With DFT (r2SCAN), we obtain for Gd₂AgO₄ (space group No. 64) a volumetric mass density of 8.18 g cm⁻³, an energy above the lowest-energy combination of other phases of 4 meV atom⁻¹ and a crystal binding energy relative to isolated atoms of 5.90 eV per atom.

With r²SCAN+rVV10, we obtain for Ba₂Ho(BO₃)₂Cl (space group No. 11) a volumetric mass density of 5.24 g cm⁻³ and an energy above the lowest-energy combination of other phases of -9 meV atom⁻¹.

Calculations on double perovskite Sr₂AlSbO₆ with r²SCAN+rVV10 yield a volumetric mass density of 5.98 g cm⁻³, an energy above the lowest-energy combination of other phases of -50 meV atom⁻¹ and a crystal binding energy relative to isolated atoms of 5.59 eV per atom.

With r²SCAN+rVV10, we obtain for hexagonal Ge2Sb2Te5 (space group P-3m1) a volumetric mass density of 6.34 g cm⁻³, an energy above the lowest-energy combination of other phases of 17 meV atom⁻¹ and a crystal binding energy relative to isolated atoms of 3.00 eV per atom. Experiment gives Ge2Sb2Te5 (P-3m1) a density of 6.441 g/cm³ (trigonal, X-ray density).